{"compound": "GaAl3BAs5", "space_group": "R3m", "method": "hybrid DFT (HSE06)", "volume [Å³ per atom]": 21.1}
{"compound": "ordered Pb2ZnS1.5Se1.5", "space_group": "P3m1", "method": "hybrid DFT (HSE06)", "calculated band gap [eV]": 1.29}
{"compound": "TiRuSi2", "space_group": "Pmn21", "method": "DFT (LDA)", "density of states within about 0.2 eV of the Fermi level [states/eV per atom]": 0.622}
{"compound": "ordered Mg0.5Cd0.25Zn0.25O", "space_group": "I-42m", "system": "+0.8% biaxial strain in the (001) plane", "method": "DFT (r2SCAN)", "lowest optical phonon at the zone centre (negative if imaginary) [cm⁻¹]": 129.0, "mean electronic relative permittivity": 3.694, "long-wavelength refractive index (mean over directions)": 1.922}
{"compound": "Ti2Nb2N3 (titanium niobium nitride)", "space_group": "C2/m", "method": "DFT (PBEsol)", "formation energy [eV per atom]": -1.47}
{"compound": "Li3H2F", "space_group": "P-3m1", "method": "TASK", "calculated band gap [eV]": 6.45}
{"compound": "Ti6O (titanium oxide)", "space_group": "P-31m", "system": "+3.6% uniaxial strain along [0001]", "method": "hybrid DFT (HSE06)", "lowest optical phonon at the zone centre (negative if imaginary) [cm⁻¹]": 165.8}
{"compound": "ZnIn4Sb4S", "space_group": "R3m", "method": "rev-vdW-DF2", "volume [Å³ per atom]": 33.6}